DFT results

Zr2Al5Ge (Cmmm) by PBEsol → formation energy -0.51 eV per atom
Ba8Y4CuW3O24 (I4/mmm) by r²SCAN+U → formation energy -3.08 eV per atom
SrSiO3 (Pm-3m) by r²SCAN → formation energy -2.99 eV per atom; vs lab value: SrSiO3 (C2/c): formation enthalpy -1633.9 kJ/mol (298 K)
Li5ZnNbN4 (Pmmn) by r²SCAN → formation energy -0.85 eV per atom